Calculated properties

Calculations on tetragonal Sr2Pt3PdAl4 (P-4m2) with vdW-DF2 yield a density of states within about 0.4 eV of the Fermi energy of 0.497 states/eV per atom.
Calculations on the Se(O) defect (5-fold site) in monoclinic Sr2MgTeO6 (C2/m) (1 in 24) with SevenNet-0 (machine-learned potential) yield a substitution energy E_sub of 4.74 eV.
With r2SCAN, we obtain for the Mn(V) defect in tetragonal VRuGa (I4mm) (1 in 9) a density of states within about 0.4 eV of the Fermi energy of 0.625 states/eV per atom, a spin polarization near the Fermi level of 2.51 %, a cell spin magnetic moment of 0.889 μB and a largest on-site spin moment of 3.401 μB.
Calculations on a neutral Sc vacancy (site 2 of 3) in YSc6InN8 (P4/mmm) (32-atom cell) with r2SCAN (remark: doubtful: the moment doesn't fit the electron count, so bands are partly filled on this k-mesh) yield a cell spin magnetic moment of 1.207 μB and a largest on-site spin moment of 0.149 μB.
With PBEsol, we obtain for SnGe2SiO8 (P2/m) an electron band mass of 0.26 m₀.
With MS-B86bl, we obtain for the (100) surface of tetragonal Y2PdGe2 (P4/mbm) (13.5 Å film) a density of states within about 0.2 eV of the Fermi energy of 0.557 states/eV per atom.
With HISS, we obtain for the (001) surface of orthorhombic Sc2ZnN (Cmcm) (4.4 Å film) a calculated energy band gap of 0.00 eV.
Calculations on monoclinic Sr2CaSnTe4 (P2/m) with PBEsol yield a cell volume per atom of 33.9 Å^3/atom.
With r2SCAN+SOC, we obtain for the (100) surface of Au4Al (I4/m) (10.8 Å film) a density of states within about 0.2 eV of the Fermi energy of 0.288 states/eV per atom.
With r2SCAN, we obtain for the (101) surface of tetragonal Zr4CoPd (P4/mcc) (8.2 Å film) a work function of 3.50 eV.
With HSE06, we obtain for As substituting for N (next to 1 Al and 3 In) in InAlN2 (R3m) (1 in 16) (remark: doubtful: the k-mesh, or the interpolation on it, may be too coarse) a substitution energy E_sub of 3.92 eV.
Calculations on the V(Ge)^{0} defect (site 1 of 4) in hexagonal ScMn6GaGe5 (P-6m2) (39-atom cell) with r2SCAN yield a mean radial shift ⟨Δr⟩ of the defect's first neighbours (negative if inward) of -0.013 Å and a maximum change in position of a host atom of 0.093 Å.
With HSE06, we obtain for the P(Se) defect (site 2 of 6) in monoclinic MgCd2Se3 (Cm) (1 in 12) (remark: doubtful: the run may have ended in a false, metastable or unconverged electronic or spin state) a calculated max. energy gap near EF of 1.719 eV, a cell spin magnetic moment of 0.000 μB and a largest on-site spin moment of 0.000 μB.
With HSE06, we obtain for Zn substituting for Ga in HfZr2Ga2 (P4/mbm) (1 in 12) a density of states within about 0.4 eV of the Fermi energy of 0.856 states/eV per atom.
Calculations on the (110) surface of orthorhombic In2BiTe (Cmcm) (9.1 Å film) with LDA (remark: doubtful: it includes the strain energy of another functional's geometry) yield a surface formation energy of 0.37 J/m2.
With MACE-MPA-0 (machine-learned potential), we obtain for ScZrTi2P2 (I4mm) a ΔEf of -1.16 eV/atom.